Simulation summary

formula	system	functional	remark	IR intensity per cell with the field normal to the surface [km/mol]
α-cristobalite SiO2(101) slab bearing 4.9 single silanols (≡Si-OH) per square nanometer of surface	band of the bend of OH bonded to Al and Si (one mode per cell) at the reacting site before the step Al-O-H* + HfCl4 → Al-O-HfCl3* + HCl (earlier: AlMe3 monomer binds at O-H and loses Me as CH4, then H2O replaces the grafted group's Me with OH, releasing CH4 (twice)), simulation cell of 1.6 nm²	PBEsol	not checked against measurements	120